First-principles data

crystal	case	theory	remark	result
the aqueous cleavage of the Si-N bond of SiF3-NHSiH3 (a cluster model of silicon nitride) by HF	2 further explicit waters, etchant at 1 mol/L, associative path	LC-ωPBE-D3(BJ)/SMD//B3LYP-D4	this method missed its lab check; in ωB97M-V/SMD it lies below a neighboring minimum, so is no barrier from that side	ΔG‡(TS2, H transfer) measured from the separated reactants at 25 °C 8.1 kJ mol⁻¹
aqueous cleavage of the Si-Ge bond of Si(OH)-Ge at a corner of a ten-atom cage cut from silicon and capped with H, as on a (111) face, with Si elsewhere (a cluster model of SiGe) by F⁻	3 additional explicit water molecules, 1 M etchant, associative mechanism	ωB97M-V/C-PCM//B3LYP-D4	this method missed its lab check; no saddle was found, so a constrained structure stands in for it	relative free energy of TS2 at 25 °C (Si-Ge cleavage, separated reactants taken as zero) 24.9 kJ mol⁻¹
aqueous-phase scission of the zirconium–oxygen bond in Zr(OH)3-OZr(OH)3 (a molecular model for ZrO2) by the H2PO4⁻ ion	3 additional explicit waters, etchant concentration 1 mol/L, via initial coordination of the entering group to the metal	LC-ωPBE-D3(BJ)/SMD//B3LYP-D4	this method missed its lab check; in ωB97M-V/SMD it lies below a neighboring minimum, so is no barrier from that side; includes the metal's uptake of water; the metal may hold too few waters; forms with a further bridge, which can be much lower, were left out	ΔG‡(TS2, H transfer) measured from the separated reactants at 25 °C -98.2 kJ mol⁻¹
the aqueous cleavage of the Si-F bond of Si(OH)3-F by water	6 further explicit waters, in pure water, associative path	PBE0-D3(BJ)/SMD//B3LYP-D4	this method missed its lab check; in ωB97M-V/SMD it lies below a neighboring minimum, so is no barrier from that side	ΔG‡(TS2, H transfer) measured from the separated reactants at 25 °C 32.4 kJ mol⁻¹
the aqueous cleavage of the Al-Sb bond of Al(OH)2(H2O)-SbH2 (a cluster model of AlSb) by H3PO4	3 further explicit waters, etchant at 1 mol/L, a path on which the metal first binds the new group	r2SCAN-D4/SMD//B3LYP-D4	this method missed its lab check; includes the metal's uptake of water; the metal may hold too few waters	relative free energy of TS2 at 25 °C (Al-Sb cleavage, separated reactants taken as zero) -25.5 kJ mol⁻¹; Gibbs energy of the second intermediate relative to the separated reactants (with the bond broken and a new group other than water on the metal, 25 °C) -61.9 kJ/mol; ΔG(separated reactants → H-transfer TS3) at 25 °C -66.8 kJ mol⁻¹
the aqueous cleavage of the Si-H bond of Si(OH)3-H by acid hydrolysis with H3O⁺	3 further explicit waters, etchant at 1 mol/L, associative path	ωB97M-V/SMD//B3LYP-D4	this method missed its lab check; in ωB97M-V/SMD it lies below a neighboring minimum, so is no barrier from that side; a structure keeps a stray imaginary mode; probably too high, as the hydronium must stay beside the bond	ΔG‡(TS2, H transfer) measured from the separated reactants at 25 °C 65.3 kJ mol⁻¹
the aqueous cleavage of the Si-N bond of Si(OH)3-NHSiF3 (a cluster model of silicon nitride) by OH⁻	3 further explicit waters, etchant at 1 mol/L, associative path	ωB97M-V/C-PCM//B3LYP-D4	this method missed its lab check; no saddle was found, so a constrained structure stands in for it	relative free energy of TS2 at 25 °C (Si-N cleavage, separated reactants taken as zero) 32.2 kJ mol⁻¹
Ge–Si oxidation by HO2⁻(aq) in SiGe modeled as the Ge(OH)F2-SiH3 cluster	stepwise oxidative pathway, 1 M etchant, 3 added explicit waters	r2SCAN-D4/SMD//B3LYP-D4	this method missed its lab check; no saddle was found, so a constrained structure stands in for it	Gibbs energy of the second transition state relative to the separated reactants (Si-O forms, Ge-Si breaks and Ge-O breaks, 25 °C) 3.8 kJ/mol